Y3PtZn3Si2 (P-62m) by DFT-PBEsol -> wavenumber of the lowest-lying optical phonon at the Brillouin zone centre (negative if imaginary) 99.76 cm^-1
CsMnInCl6 (P312, #149) by PET-OMat-S (machine-learned potential) -> wavenumber of the lowest-lying optical phonon at the Brillouin zone centre (negative if imaginary) 42.56 cm^-1
ScPd4Au5 (P-1, #2) by MACE-MPA-0 (machine-learned potential) -> wavenumber of the lowest-lying optical phonon at the Brillouin zone centre (negative if imaginary) 70.35 cm^-1
Rb2LiRhH6 (P-3m1, #164) by PET-OMat-S (machine-learned potential) -> wavenumber of the lowest-lying optical phonon at the Brillouin zone centre (negative if imaginary) 56.31 cm^-1
LaMnTiGe2 (I-4m2, #119) by DFT-PBEsol -> wavenumber of the lowest-lying optical phonon at the Brillouin zone centre (negative if imaginary) 106.8 cm^-1
CaAg3In (I4mm, #107) by DFT-PBEsol -> wavenumber of the lowest-lying optical phonon at the Brillouin zone centre (negative if imaginary) 78.30 cm^-1
SrZn2P2 (I4/mmm, #139) by SevenNet-0 (machine-learned potential) -> wavenumber of the lowest-lying optical phonon at the Brillouin zone centre (negative if imaginary) 51.31 cm^-1
Ti2NiAl (I4/mmm) by DFT-PBEsol -> wavenumber of the lowest-lying optical phonon at the Brillouin zone centre (negative if imaginary) 119.7 cm^-1
SrRuPb2O6 (P21/c, #14) by DFT-PBEsol -> wavenumber of the lowest-lying optical phonon at the Brillouin zone centre (negative if imaginary) 50.12 cm^-1
La3CoAl3Si2 (P-62m) by PET-OMat-S (machine-learned potential) -> wavenumber of the lowest-lying optical phonon at the Brillouin zone centre (negative if imaginary) 99.51 cm^-1
Ti3Zn2Ga (P4/mmm, #123) by DFT-PBEsol -> wavenumber of the lowest-lying optical phonon at the Brillouin zone centre (negative if imaginary) 107.8 cm^-1
HfIn2 (Cmmm, #65) by DFT-PBEsol -> wavenumber of the lowest-lying optical phonon at the Brillouin zone centre (negative if imaginary) 89.58 cm^-1
Cs2SnCl2I2 (I4/mmm) by DFT-PBEsol -> wavenumber of the lowest-lying optical phonon at the Brillouin zone centre (negative if imaginary) 25.46 cm^-1
Mg3Y2Cu (P63/mmc, #194) by DFT-PBEsol -> wavenumber of the lowest-lying optical phonon at the Brillouin zone centre (negative if imaginary) 22.96 cm^-1
Ru5PdGa6 (Immm, #71) by DFT-PBEsol -> wavenumber of the lowest-lying optical phonon at the Brillouin zone centre (negative if imaginary) 83.46 cm^-1
Ag2CuAl2 (R3m, #160) by DFT-PBEsol -> wavenumber of the lowest-lying optical phonon at the Brillouin zone centre (negative if imaginary) 58.09 cm^-1